compound, symmetry, method, "calculated E_g,dir^TASK − E_g,fund^TASK [eV]"
KZnAlS3, Cc, TASK, 0.06
YThO2N, P3m1, TASK, 0.21
MgCdInAsSe2, P3m1, TASK, 0.00
InSn2SbO8, C2/m, TASK, 0.00